Calculated properties

At the LDA level, Ba$_3$Sc$_2$ZrO$_9$ (No. 164) (remark: doubtful: it includes the strain energy of another functional's geometry) shows an E$_f$ of -3.37 eV atom⁻¹.
According to HSE06, Ti$_2$NbC (No. 12) (remark: doubtful: it includes the strain energy of another functional's geometry) has an E$_f$ of -0.51 eV atom⁻¹.
At the r2SCAN level, Ca$_3$Ga$_4$Al$_2$ (No. 12) shows an E$_f$ of -0.50 eV atom⁻¹.
At the r2SCAN level, Pb6SeS5 (P-62m) shows an E$_f$ of -0.61 eV atom⁻¹.
At the r2SCAN+SOC level, PtAl$_4$Ge (No. 123) (remark: doubtful: it includes the strain energy of another functional's geometry) shows an E$_f$ of -0.51 eV atom⁻¹.
According to PET-OMat-S (machine-learned potential), Mg5S3TeSe (Imm2) has an E$_f$ of -1.22 eV atom⁻¹.
At the PBEsol level, L12 VRh$_3$ shows an E$_f$ of -0.40 eV atom⁻¹.
According to r2SCAN+D3(BJ), ordered GeS$_{0.5}$Se$_{1.5}$ (No. 8) has an E$_f$ of -0.31 eV atom⁻¹.
At the r2SCAN level, Fe5Al8 (I-43m) shows an E$_f$ of -0.21 eV atom⁻¹.
At the PET-OMAD-S (machine-learned potential) level, ScTi$_7$Mo$_2$Al$_6$ (No. 5) shows an E$_f$ of -0.34 eV atom⁻¹.
According to rVV10, a two-dimensional (2D) nanosheet of Hf$_4$VS$_8$Se$_2$ (No. 8) (layer count 1) has an E$_f$ of -1.35 eV atom⁻¹.
According to optB86b-vdW, PtTa$_2$S$_4$Se$_2$ (No. 12) (remark: doubtful: it includes the strain energy of another functional's geometry) has an E$_f$ of -0.91 eV atom⁻¹.
At the optB88-vdW level, Hf$_3$S$_2$SeTe$_3$ (No. 157) shows an E$_f$ of -1.30 eV atom⁻¹.
At the HSE06 level, ZrTa$_7$C$_4$ (No. 156) shows an E$_f$ of -0.77 eV atom⁻¹.
According to r2SCAN+rVV10, CoGe2 (C2/m) has an E$_f$ of 0.00 eV atom⁻¹.
According to WC, CsFeF$_4$ (No. 129) (remark: not the ground state) has an E$_f$ of -2.58 eV atom⁻¹.
According to PBEsol, La$_2$PdAs (No. 63) has an E$_f$ of -1.10 eV atom⁻¹.
At the r2SCAN level, ordered Ag$_3$Si$_{0.5}$Ge$_{0.5}$Te$_4$ (No. 6) shows an E$_f$ of -0.09 eV atom⁻¹.
According to PBEsol, V$_4$Ni$_3$ (No. 191) has an E$_f$ of -0.21 eV atom⁻¹.
At the HSE06 level, Mg$_4$SnTe$_4$Se (No. 8) shows an E$_f$ of -0.88 eV atom⁻¹.
At the r2SCAN level, Ta2W2S7Se (Cm) (remark: doubtful: it includes the strain energy of another functional's geometry) shows an E$_f$ of -1.03 eV atom⁻¹.
According to vdW-DF-cx, LaAg$_2$Sn$_2$ (No. 129) has an E$_f$ of -0.41 eV atom⁻¹.
At the LDA level, SrCa$_2$Ga$_9$ (No. 166) shows an E$_f$ of -0.43 eV atom⁻¹.
At the LDA level, Sn$_4$SbP$_2$ (No. 166) (remark: doubtful: it includes the strain energy of another functional's geometry) shows an E$_f$ of -0.02 eV atom⁻¹.